Simulation summary

W2C (space group P-31m, no. 162), migration of the Sb interstitial by RPBE on r2SCAN geometries (remark: not checked against measurements; a lower, disordered structure isn't counted) -> barrier to migration parallel to the (001) plane 0.80 eV, Em (3D), upper bound 2.82 eV, solution energy at the highest saddle point, relative to bulk Sb 9.19 eV